DFT results

formula  space group  system  theory  remark  result  observed
BN  P-6m2  -1.5% uniaxial strain along [1-100]  r2SCAN+rVV10  -  energy relative to the unstrained structure 5.574 meV per atom; uniaxial stress (+ tensile, − compressive) -13.59 GPa  -
AlGaIn2As3P  Cm  biaxial ε_∥ = +2%, (001) plane  HSE  -  longest In–neighbour distance in the first coordination sphere 2.667 angstrom; ε_zz (z normal to the (001) plane) -1.574 %  -
Rh2Pd  Immm  -  r²SCAN  -  electrical resistivity at 300 K 11.9 μΩ-cm  -
MgZn3S4  P3m1  -  HSE  -  mass per unit volume 3.505 g/cm3; mean nearest-neighbour distance 2.361 angstrom; lattice constant a 3.877 angstrom; c-axis lattice parameter 12.69 angstrom; average of the 4 shortest interatomic distances from the Zn site 2.363 angstrom  -
AuRb2Br  Fm-3m  -  vdW-DF-cx  -  conduction-band effective mass 0.44 m_e  -
Cd2Pb3S2Se3  R3m  -  r²SCAN  doubtful  mean nearest-neighbour distance 2.892 angstrom; c-axis lattice parameter 51.07 angstrom  -
In2BAl2N5  R3m  -  r²SCAN  -  calculated VBM–CBM gap 1.13 eV  -
Cs2ZnGeCl6  Fm-3m  -  GGA-PBEsol  -  wavenumber of the lowest-lying optical phonon at the Brillouin zone centre (negative if imaginary) 38.40 cm-1; average ε_∞ 4.470; static refractive index n(0) averaged over directions 2.114; birefringence (n_e − n_o) 0.000  -
AlTe  R3m  -  DFT-LDA  -  average volume per atom 29.5 Å3/atom  -
BeHg4Se5  I-4  +2% biaxial strain in the (001) plane  GGA-PBEsol  -  average volume per atom 26.1 Å3/atom  -
GaCdZr6  Pm-3  -  r²SCAN  -  calculated VBM–CBM gap 0.00 eV  -
AlAgZr2  P4/mmm  -  DFT-LDA  -  E_form -0.33 eV/atom  -
NiRhTi2  P4/mmm  -  GGA-PBEsol  -  elastic constant C13 170.6 GPa; elastic constant C33 241.4 GPa; elastic constant C44 56.33 GPa; Poisson's ratio (Hill) 0.381; speed of sound (longitudinal, polycrystalline) 5.788 km/s; transverse acoustic velocity v_T in polycrystalline form 2.538 km/s  -
rock-salt ZrN  Fm-3m  biaxial ε_∥ = -0.8%, (110) plane  r²SCAN  -  electron-phonon coupling constant λ 0.820; electron mean free path (EMFP) at 300 K 4.978 nm  unstrained ZrN (Fm-3m): electron–phonon coupling constant = 0.67
Mo7NbTa4  I4/mmm  -  r²SCAN  -  average volume per atom 16.5 Å3/atom  -
Lu3S2  R-3m  -  HSE  without LO-TO splitting  top zone-centre optical mode 285 cm-1  -
GaInZn4O7  P6_3/mmc  uniaxial [1-100] strain of +2%  GGA-PBEsol  -  average volume per atom 11.8 Å3/atom  -
SnMoNb6  Pm-3  -  MS1  -  average volume per atom 17.9 Å3/atom  -
CuAgZnPd  P4mm  -  PET-OMAD-S (machine-learned potential)  -  elastic constant C44 78.96 GPa; Poisson's ratio (Hill) 0.396  -
AgCuCdGeS4  I-4  -  SOGGA  -  E_form -0.37 eV/atom  -
CrB-type TaB  -  -  optB88-vdW  -  electronic DOS in a window of about ±0.2 eV centered on the Fermi energy 0.218 states/eV per atom; Fermi velocity averaged over the Fermi surface 6.327 10⁵ m/s  -
CdI2-type SiS2  -  uniaxial [11-20] strain of -0.5%  DFT-LDA  -  calculated minimum direct band gap 1.857 eV  -
BaAl2Zn2  I4/mmm  -  GGA-PBEsol  -  average volume per atom 21.5 Å3/atom  -
Ir3Au  R-3m  +1% biaxial strain in the (0001) plane  SevenNet-0 (machine-learned potential)  -  wavenumber of the lowest-lying optical phonon at the Brillouin zone centre (negative if imaginary) 39.19 cm-1  -
InPd2Au2  C2/m  -  SevenNet-l3i5 (machine-learned potential)  -  shear modulus (VRH average) 22.86 GPa; Hill Young's modulus E_H 64.67 GPa; Poisson's ratio (Hill) 0.414; speed of sound (longitudinal, polycrystalline) 3.384 km/s; transverse acoustic velocity v_T in polycrystalline form 1.295 km/s; Debye temperature derived from elastic moduli 168.2 K  -
AlIrMo3Ti3  R3  -  HSE  -  calculated VBM–CBM gap 0.00 eV  -
InCuNi2  I4/mmm  -  GGA-PBEsol  -  average volume per atom 12.8 Å3/atom  -
Mo2TiSi2C5  R3m  biaxial ε_∥ = -2%, (0001) plane  PET-OMAD-S (machine-learned potential)  -  average volume per atom 11.4 Å3/atom  -
AlNiRuTi  F-43m  -  r²SCAN  -  wavenumber of the lowest-lying optical phonon at the Brillouin zone centre (negative if imaginary) 200.4 cm-1  -
SnAg5  C2  -  HSE  -  average volume per atom 18.6 Å3/atom  -
PdNiPt8  P4/m  biaxial ε_∥ = +0.8%, (001) plane  HSE  -  calculated VBM–CBM gap 0.00 eV  -
Cu4Au  I4/m  -  PET-OMAD-S (machine-learned potential)  -  E_form -0.03 eV/atom  -